Computed values

- ZrP2O6H2 (space group No. 164): LDA (remark: doubtful) directionally averaged hole effective mass (harmonic mean) 1.860 m_e
- BaSc2B2O7 (space group Cmcm): HSEsol calculated band-gap energy 6.33 eV
- Y4SnPTe2 (space group No. 74), C2/m-ordered, unlike-pair fraction 46%: MACE-MPA-0 (machine-learned potential) volume 28.0 Å³ per atom
- ZrIrAl (space group No. 189), fixed ZrIrSn cell: LDA calculated band-gap energy 0.00 eV
- Ni7PtSn8 (space group No. 164): SevenNet-0 (machine-learned potential) volume 18.0 Å³ per atom
- Fe3Pd (space group Pmmn): PBEsol net magnetic moment μ 2.05 Bohr magnetons per atom
- Sc3InAl2N6 (space group No. 38): PBEsol calculated minimum direct band gap 0.706 eV
- Cd3Zn4SSe6 (space group No. 8), [010] axis strained by +1.5%, remaining dimensions unchanged: PBEsol CBM effective mass 0.08 m_e
- Zr2PdSi2 (space group No. 12): SevenNet-0 (machine-learned potential) volume 17.4 Å³ per atom
- C5H6N2O5 (space group No. 2), at a pressure of 2 GPa: r2SCAN0 calculated band-gap energy 4.44 eV
- Ag2AuCu5 (space group No. 65): PBEsol density of states within about 0.4 eV of the Fermi energy 0.277 states/eV per atom
- WRh (space group No. 51): r2SCAN density 16.28 g/cc, ⟨d_NN⟩ 2.717 Å, a-axis lattice constant 13.39 Å, unit-cell parameter b 2.735 Å, cell length c 4.790 Å, avg. NN distance at the W site (12 neighbors) 2.745 Å
- YNi4Si6 (space group I-42m), on the lattice of YRu4Si6: HSE06 calculated band-gap energy 0.00 eV
- C28H24N2O4S4 (space group No. 2), at a pressure of 1.5 GPa: rVV10 (remark: doubtful: the cell isn't fully relaxed) CBM effective mass 1.74 m_e
- Ca2TaTiO6 (space group R3): PBEsol volume 11.7 Å³ per atom
- BeCdZn2TeSe3 (space group No. 6): PBEsol formation energy per atom -0.54 eV/atom
- NbPt7 (space group No. 225): MACE-MPA-0 (machine-learned potential) polycrystalline longitudinal elastic wave velocity v_l 4.309 km/s, v_t (polycrystal) 1.991 km/s, Debye temperature from elastic wave velocities 265.4 K
- CsRb3Gd4S8 (space group No. 166): r2SCAN Debye temperature from elastic wave velocities 261.0 K
- Cu3AgAl3 (space group No. 1), P1-ordered, unlike-pair fraction 42%: r2SCAN+SOC (remark: doubtful: it includes the strain energy of another functional's geometry) energy measured from that of the P1 ordering with an unlike-pair fraction of 50% 1.360 meV/atom
- Ti (space group No. 191), +3.6% [11-20]/[1-100] shear strain: r2SCAN+rVV10 density of states within about 0.2 eV of the Fermi energy 0.843 states/eV per atom, Fermi-surface average of v_F 2.191 10⁵ m/s
- TaRuCu4 (space group No. 216): SCAN+rVV10 calculated band-gap energy 0.00 eV
- VCu2 (space group No. 63): LDA (remark: doubtful: it includes the strain energy of another functional's geometry) formation energy per atom 0.17 eV/atom
- CoPtCu5 (space group No. 160), -1.2% biaxial strain parallel to (0001): r2SCAN density of states within about 0.2 eV of the Fermi energy 0.397 states/eV per atom, spin polarization around the Fermi energy -24.70 %, maximum spin magnetic moment on a single atom 1.964 Bohr magnetons, ΔE vs. the undeformed cell 4.512 meV/atom, average in-plane stress (tensile positive) -5.187 GPa
- Ge3Si3N8 (space group No. 146): PBEsol CBM effective mass 0.35 m_e